HSE06 gives HfSc5Au8 (Cmmm) a ΔH_mix relative to Sc3Au4 (I4/mmm) and Hf3Au4 (I4/mmm) of 26.51 meV/atom.
HSE06 predicts that a (101)-oriented surface of WTa5 (P4/mmm) (thickness t = 12.4 Å) has a workfunction of 3.8 eV.
HISS gives a (10-10)-oriented surface of Al2InC (P6_3/mmc) (thickness t = 13.5 Å) a workfunction of 3.5 eV.
r2SCAN+rVV10 gives Li substituting for Cu (6-fold site) in Cu4GaP10 (R3m) (1 in 8) (remark: doubtful: it includes the strain energy of another functional's geometry) a substitution energy E_sub of -0.5 eV.
r2SCAN+SOC gives a Hf substitutional on Sc in Ga8RhSc2 (Cmmm) (1/6 substitution) a near-Fermi-level density of states (DOS, window half-width ≈ 0.4 eV) of 0.301 states/eV per atom.
HSE06 predicts that a neutral Pt vacancy (next to 4 Pt and 8 Rh) in Rh2Pt3 (I4/mmm) (45-atom cell) has a near-Fermi-level density of states (DOS, window half-width ≈ 0.4 eV) of 1.065 states/eV per atom.
mBEEF gives a (110)-oriented surface of SnZn2Au8 (C2/m) (thickness t = 7.7 Å) a near-Fermi-level density of states (DOS, window half-width ≈ 0.2 eV) of 0.299 states/eV per atom.
SCAN+rVV10 predicts that ReWCr10 (P-1) (remark: doubtful: it includes the strain energy of another functional's geometry) has a formation enthalpy of 0.2 eV per atom.
HSE06 predicts that a (101)-oriented surface of Ir2Ta (I4_1/amd) (thickness t = 7.7 Å) has a near-Fermi-level density of states (DOS, window half-width ≈ 0.2 eV) of 0.485 states/eV per atom.
r2SCAN+rVV10 predicts that Mo4SSeTe6 (Cm) has a calculated widest gap in the density of states around EF of 0.459 eV and a calculated HOMO-LUMO gap of 0.459 eV.
r²SCAN gives a (110)-oriented surface of InCuPdHf (F-43m) (thickness t = 6.8 Å) a mean nearest-neighbour (NN) spacing of 2.740 Å, a film thickness measured between the outermost atomic centers of 4.811 Å and a minimum atomic pair distance r_min of 2.702 Å.
Experimentally, bulk GaAs0.5Sb0.5 (alloy, F-43m) has a band gap of 0.81 eV. HSE06 gives a (110)-oriented surface of chalcopyrite-ordered Ga2AsSb (thickness t = 6.3 Å) a calculated direct band gap of 0.992 eV.